{"compound": "rhombohedral LaAlO3", "space_group": "R-3c", "method": "PBEsol", "crystal density [g/cm^3]": 6.583, "⟨d_NN⟩ [angstrom]": 2.016, "a [angstrom]": 5.353, "c lattice constant [angstrom]": 13.05, "mean nearest-neighbour (NN) distance of lanthanum for a coordination number of 3 [angstrom]": 2.482, "experiment": "density 6.532 g/cm³ (perovskite, from unit-cell volume), a = 3.792 Å (pseudocubic, 298 K, pseudocubic cell)"}
{"compound": "Cu₃Ni", "space_group": "Pm-3m, #221", "method": "PBE", "crystal density [g/cm^3]": 8.884, "⟨d_NN⟩ [angstrom]": 2.545, "a [angstrom]": 3.599, "mean nearest-neighbour (NN) distance of nickel for a coordination number of 12 [angstrom]": 2.545, "mean nearest-neighbour (NN) distance of copper for a coordination number of 12 [angstrom]": 2.545}